Calculated properties

| Crystal | Symmetry | Case | Functional | Remark | Result |
|---|---|---|---|---|---|
| LN | No. 161 | LiNbO3-type phase, stretched in the [10-11] direction under uniaxial stress conditions | r2SCAN | the structure may change to another form before the highest stress; past the first instability in r2SCAN | transverse strain (along [-12-10], at 10% tensile strain) -0.9 %; transverse strain (along [-12-10], at 11.2% tensile strain) -1.0 %; transverse strain (along [-12-10], at 12.5% tensile strain) -1.0 %; transverse strain (along [-12-10], at 15% tensile strain) -1.1 %; transverse strain (along [-12-10], at 17.5% tensile strain) -1.1 %; transverse strain (along [-12-10], at 20% tensile strain) -1.0 % |
| gas-phase oxidative addition NbCp(CO)3 + H2 → NbH2Cp(CO)3 | - | - | r²SCAN-D4//ωB97X-D3(BJ) | the same calculation in ωB97M-V missed its lab check on transition metals' reaction enthalpies | reaction enthalpy at 298 K -70.7 kJ/mol |
| polar orthorhombic (Pca21) ZrO2 with Al on 6.25% of the cation sites and Ta on 6.25% of the cation sites | - | stress-free, one quasi-random Zr28Al2Ta2O64 cell | r²SCAN+rVV10 | - | mean Bader charge of Al 2.60 e; mean Bader charge of Zr 2.69 e; mean Bader charge of Ta 3.03 e; mean Bader charge of O -1.35 e |
| *Al(C2H5)I → *Al(C2H5) + *I on Al3Ta(110) (Al-terminated) | - | - | optB88-vdW//rev-vdW-DF2 | this method puts whole depositions too far uphill | reaction energy (each species adsorbed separately) 0.33 eV |
| gas-phase reaction HfI4 + SiH(OSiH3)3 → HfHI3 + SiI(OSiH3)3 | - | second reactant: a molecular model of a hydride; surface modeled: silica | CCSD(T)//ωB97X-D3(BJ) | not checked against measurements | reaction enthalpy at 298 K 111.0 kJ/mol |
| pristine RuAl(110) | - | surface Ru atom (bonded to 6 Al and 4 Ru, and to C and S of the adsorbate; level with the adsorbate-free surface's top heavy atom) beside intact adsorbed COS, θ = 1.00 nm⁻² | r²SCAN ΔSCF on r²SCAN+rVV10 geometries | its lab check passed, but had no case like this; at best metastable, as a reacted form is lower | core-level Ru 3d5/2 binding-energy shift (relative to the substrate's own line) 0.27 eV; initial-state part of the Ru 3d5/2 shift (relative to the substrate's own line) 0.30 eV; final-state (screening) part of the Ru 3d5/2 shift (relative to the substrate's own line) -0.03 eV |
| a 6-atom Ag cluster on Ru(0001), with a quarter layer of O in hcp hollows (2×2) | - | lowest flat-lying form | r²SCAN+rVV10 | the slab's magnetism may be an artefact | shortest Ag-Ag distance within the cluster 2.70 Å; shortest distance to a surface Ru atom 2.75 Å; net Bader charge on the cluster 0.41 e; net Hirshfeld spin moment on the cluster 0.0 μB; adhesion energy against the free cluster frozen in this shape (positive if bound) 8.86 eV |
| Y-substituted wurtzite Al0.75Sc0.25N (8.33% cation-site substitution) | - | (0001) layer biaxially strained by -1%, one Al32Sc12Y4N48 quasirandom cell, no configurational averaging | r²SCAN+rVV10 | - | mean Bader charge of Al 2.49 e; mean Bader charge of Y 1.96 e; mean Bader charge of Sc 1.88 e; mean Bader charge of N -2.29 e |
| low-density amorphous form of SiO2 | - | one Ne atom, one amorphous cell, at the diffusion path's bottleneck, nearest atom 2.93 Å from its center in the gas-free matrix, minimum penetrant–matrix distance Ne–O 2.95 Å | PBE0-D3(BJ) on r²SCAN+rVV10 geometries | not checked against measurements; the glass is a bond-switching model; a lower path may be missing; the top is approximate, as no saddle converged | barrier to permeation (highest point of the easiest path through the glass, relative to the free gas) -0.05 eV; barrier to diffusion (highest point of the easiest path through the glass, relative to the lowest site) 0.01 eV |
| mono-Br-terminated Si(100)-(2×1) (one Br bonded to each dimer atom) | - | etch step (*Si)2SiBr2 + HBr(g) → (*Si)SiBr3 + *SiH (HBr breaking the Si-Si back bond; once the site has reacted with 1 HBr), surface area of 1.18 nm² per cell | ωB97M-V//r²SCAN+rVV10 | r2SCAN+rVV10 missed its lab check on barriers; a lower path may exist; includes the strain of a crowded layer | activation barrier (from the adsorbed state) 2.04 eV; transition-state energy (relative to the separated reactants) 1.81 eV; reverse barrier 2.32 eV; overall barrier (largest rise from any state to a later one) 2.04 eV |
| tantalum disilicide | No. 180 | tungsten-on-tantalum substitution | RPBE on r²SCAN geometries | not checked against measurements | solution energy (against bulk W and bulk Ta) 0.67 eV |
| non-crystalline HfO2 carrying 6.7 OH per nm² of surface | - | C atom (bonded to 3 H and Al, and to Hf of the surface) of intact adsorbed AlMe3, θ = 0.84 nm⁻² | HSE06 ΔSCF on r²SCAN+rVV10 geometries | not checked against measurements; one small patch, and a learned potential made the glass; a bond of the surface opens | core-level C 1s binding-energy shift (relative to C bonded to 3 H and Al in gaseous AlMe3) -1.05 eV |
| gas-phase dissociative electron attachment e⁻ + SiMe2Et → SiMe2 + C2H5⁻ | - | - | CCSD(T)//ωB97X-D3(BJ) | not checked against measurements | thermochemical threshold energy at 0 K 2.71 eV |
| θ-Al2O3 | C2/m | Ga on Al's site next to a vacancy of Al, in the lowest form on its migration path | r2SCAN | a rival form or path lies close; not checked against measurements | lowest principal value of the elastic dipole (positive if it expands the crystal) (charge -3, Fermi level at the valence band top) -5.8 eV; middle principal value of the elastic dipole (positive if it expands the crystal) (charge -3, Fermi level at the valence band top) 9.5 eV; highest principal value of the elastic dipole (positive if it expands the crystal) (charge -3, Fermi level at the valence band top) 13.1 eV |
| free pair of neutral magnesium and hafnium atoms | - | lowest-energy state found, with respect to the isolated atoms | scalar-relativistic CCSD(T) | not checked against measurements; lacks spin-orbit coupling, which matters here | interaction energy (0.9 Å apart) 158.7 eV; interaction energy (1 Å apart) 107.0 eV; interaction energy (1.1 Å apart) 71.80 eV; interaction energy (1.2 Å apart) 48.59 eV; interaction energy (1.3 Å apart) 33.43 eV; interaction energy (1.4 Å apart) 23.14 eV |
| gas-phase dissociative electron attachment e⁻ + SnCl(OMe) → SnCl⁻ + OCH3 | - | - | PBE0-D3(BJ)//ωB97X-D3(BJ) | not checked against measurements | thermochemical threshold energy at 0 K 1.89 eV |
| ordered Hf0.5Zr0.5O2 | No. 7 | complex of a hydrogen interstitial and a native oxygen interstitial, polar orthorhombic phase, Hf and Zr in alternate (001) planes, charge -1, at a 3-fold site of O, C1 symmetry, local vibrational mode: the 2nd highest of 3 found about its light atoms, a bend or wag of H across its bond to O | r2SCAN | further local modes may be missing | harmonic wavenumber 1102 cm-1; harmonic wavenumber (¹⁸O in place of ¹⁶O at the defect's O) 1099 cm-1 |
| Mg-substituted Pbca Hf0.5Zr0.5O2 (antipolar orthorhombic), Mg/(all cations) = 3.12%, compensating O vacancy site fraction = 1.56% | - | lattice-matched to the polar phase's (111) plane under -3% biaxial strain, own minimum-energy orientation, cation disorder from a single Zr16Hf15MgO63 SQS | r2SCAN | not checked against measurements | shortest edge of the pseudocubic cell 4.981 Å; middle edge of the pseudocubic cell 5.044 Å; longest edge of the pseudocubic cell 5.189 Å |
| Al-substituted Pbca ZrO2 (antipolar orthorhombic), Al/(all cations) = 18.8%, compensating O vacancy site fraction = 4.69% | - | zero stress, one Zr26Al6O61 special quasirandom structure (SQS) | r²SCAN+rVV10 | not checked against measurements; the polar phase is strongly distorted | energy relative to the polar Pca21 phase -12.2 meV per formula unit |
| amorphous In-Ga-Zn oxide (In:Ga:Zn = 1:4:1) | - | 48 Ga atoms, defect-free, quenched sample 2 | r²SCAN with semicore states | such values missed their lab check; a learned potential made the glass | mean size of the quadrupole coupling C_Q of ⁷¹Ga (over all) 17.4 MHz; mean size of the quadrupole coupling C_Q of ⁷¹Ga (over the 28 bonded to 4 O) 18.8 MHz; mean size of the quadrupole coupling C_Q of ⁷¹Ga (over the 16 bonded to 5 O) 15.9 MHz; mean size of the quadrupole coupling C_Q of ⁷¹Ga (over the 4 bonded to 6 O) 14.0 MHz |
| zinc-blende SiGe | F-43m | B on Ge's site, an ordered alloy, charge -1, Td symmetry, atom: the defect's B, with 4 Si as neighbours | r2SCAN | - | single-atom (Einstein) wavenumber (stiffest axis, with all other atoms held) 544 cm-1; single-atom (Einstein) wavenumber (middle axis, with all other atoms held) 544 cm-1; single-atom (Einstein) wavenumber (softest axis, with all other atoms held) 544 cm-1 |
| hexagonal dinickel phosphide | - | cell and coordinates from the r²SCAN meta-GGA | r²SCAN + Boltzmann transport with a constant relaxation time | this method missed its lab check on Hall coefficients for a constant mean free path; a component's sign depends on the scattering that is assumed | ordinary weak-field Hall coefficient at 295 K (negative if electron-like) (field along a) 1.55 ×10⁻¹⁰ m³/C; ordinary weak-field Hall coefficient at 295 K (negative if electron-like) (field along c) -0.211 ×10⁻¹⁰ m³/C; ordinary weak-field Hall coefficient at 295 K (negative if electron-like) (averaged over directions) 0.963 ×10⁻¹⁰ m³/C |
| Ti self-diffusion along the (11-21)[1-100] STGB in hcp Ti | - | - | PBEsol | the same calculation in r2SCAN missed its lab check; not relaxed in its magnetic state; may depend on the cell's width | migration barrier of the Ti self-interstitial (along [11-2-6]) 0.51 eV |
| WSi2 | I4/mmm | Ni on W's site | optB86b-vdW on r²SCAN geometries | not checked against measurements; may not be converged with the cell's size | solution energy (against bulk Ni and bulk W) 1.66 eV |
| monolayer GeSe in the SnS structure | - | biaxially strained by +4%, initialized in a polar state and then relaxed | r²SCAN+rVV10 | not checked against measurements | 2D stress along the armchair axis (positive if tensile) 1.14 N/m; 2D stress along the zigzag axis (positive if tensile) 2.16 N/m |
| the aqueous cleavage of the Ga-Sb bond of Ga(OH)2(H2O)-SbH2 (a cluster model of GaSb) by H3PO4 | - | 3 further explicit waters, etchant at 1 mol/L, a path on which the metal first binds the new group | r²SCAN-D4/SMD//B3LYP-D4 | this method missed its lab check; includes the metal's uptake of water; the metal may hold too few waters | Gibbs energy of the reactant complex relative to the separated reactants (25 °C) -32.2 kJ/mol; Gibbs energy of the first transition state relative to the separated reactants (Ga-O forms, 25 °C) 2.3 kJ/mol; Gibbs energy of the first intermediate relative to the separated reactants (with the bond whole and a new group other than water on the metal, 25 °C) -36.5 kJ/mol; Gibbs energy of the second transition state relative to the separated reactants (2 H transfers, 25 °C) 42.2 kJ/mol; Gibbs energy of the second intermediate relative to the separated reactants (with the bond whole and a new group other than water on the metal, 25 °C) 17.6 kJ/mol; Gibbs energy of the third transition state relative to the separated reactants (Ga-Sb breaks, 25 °C) 31.2 kJ/mol |
| reaction Mo(Cp)* + H* → Mo* + CpH* on Mo(111) | - | - | RPBE//rev-vdW-DF2 | only an estimate, as no saddle converged | activation barrier from the separately adsorbed reactants 2.57 eV |
| 4H-silicon carbide | No. 186 | complex of a phosphorus-on-carbon substitution and a hydrogen interstitial, 4H polytype, charge 0, on the C site with 4 Si at 1.89 Å, atom: Si with 1 H at 1.54 Å, 3 C at 1.87 to 1.88 Å and 1 P at 2.23 Å, 1.5 Å from the defect | r2SCAN | - | Bader charge of Si (ground state) 2.74 e; change in the Bader charge of Si (from the perfect crystal) 0.01 e |
| OH⁻ + SO fragmentation channel in DEA to gaseous SO(OH) | - | - | PBE0-D3(BJ)//ωB97X-D3(BJ) | not checked against measurements | thermochemical threshold energy at 0 K 1.29 eV |
| the aqueous cleavage of the In-O bond of [In(OH)3-OSi(OH)3]⁻ (a cluster model of a silicate of In) by water | - | 3 further explicit waters, in pure water, hydrolysis | r²SCAN-D4/SMD//B3LYP-D4 | this method missed its lab check; the change with temperature is unreliable; the metal has fewer neighbors than in many solids, so may react far more easily than its film; the metal may hold too few waters; ωB97M-V's barriers on metals are below measured ones; forms with a further bridge, which can be much lower, were left out | log10 of the Eyring rate per bond in s⁻¹ (80 °C, in pure water) 9.3; log10 of the Eyring rate per bond in s⁻¹ (160 °C, in pure water) 8.6 |
| pristine TiN(100) | - | reaction BuCHCH2 → C6H11* + H* (by C-H scission, on the surface's metal atoms; BuCHCH2 = 1-hexene), 10 Pa gas pressure, 1.16 nm² cell | transition-state theory on r²SCAN+rVV10 | this method missed its lab check on sticking probabilities; assumes that the H is carried off; crowded by its periodic images | log10 of the net rate per site in s⁻¹, ignoring competing reactions (150 °C) -4.6; log10 of the net rate per site in s⁻¹, ignoring competing reactions (250 °C) -3.9; log10 of the net rate per site in s⁻¹, ignoring competing reactions (350 °C) -3.4; log10 of the net rate per site in s⁻¹, ignoring competing reactions (450 °C) -3.0 |
| ZnO (wurtzite), Y content 8.33% of cation sites, compensating cation vacancies 4.17% of cation sites | - | zero stress, one Zn42Y4O48 special quasirandom structure (SQS) | PBEsol | not checked against measurements | longitudinal sound speed along c at open circuit 5.84 km/s |